Calculations on Na2ScTiS4 [P2/m] with GGA-PBEsol yield a formation energy of -1.58 eV per atom. With rMS-RPBEl, we obtain for Cr3Mn2RuTa2 [Pmmm, No. 47] (remark: doubtful) a formation energy of -0.04 eV per atom. With MS2, we obtain for cubic titanium(IV) sulfide (remark: doubtful: it includes the strain energy of another functional's geometry) a formation energy of -1.42 eV per atom. Experimentally, TiS2 (P-3m1) has a formation enthalpy of -400.8 kJ/mol (298.15 K). Calculations on Pd2Sn7Y3 [R-3m, No. 166] with GGA-PBEsol yield a formation energy of -0.41 eV per atom. With GGA-PBEsol, we obtain for CoFeMn14 [P4/mmm, No. 123] a formation energy of 0.00 eV per atom. Calculations on Au3In [Pmmn] with HSE yield a formation energy of -0.15 eV per atom. Calculations on Ir5Pt [P4/mmm, No. 123] with MACE-MPA-0 (machine-learned potential) yield a formation energy of 0.02 eV per atom. Calculations on Ag6InSn [P-6m2, No. 187] with PET-OMAD-S (machine-learned potential) yield a formation energy of -0.05 eV per atom. With r²SCAN, we obtain for ordered Sr0.5Ca1.5IrAgN [Pmma, No. 51] a formation energy of -0.62 eV per atom. With WC, we obtain for Ag2BaMnTe4 [I222, No. 23] (remark: doubtful: it includes the strain energy of another functional's geometry) a formation energy of -0.39 eV per atom. Calculations on BaCrO8S2 [R-3, No. 148] with r²SCAN yield a formation energy of -2.04 eV per atom. Calculations on Cd2PbSe2Te [Immm, No. 71] with DFT-LDA (remark: doubtful: it includes the strain energy of another functional's geometry) yield a formation energy of -0.38 eV per atom.